Computed values

## 2H-WSe2, (V_Se–Cl_Se) defect complex, 2H structure with measured lattice constants, Cs-symmetric defect in charge state -1
RPBE results
interatomic distance d_Cl–W from the defect Cl, averaged over 3 adjacent W atoms: 2.445 angstrom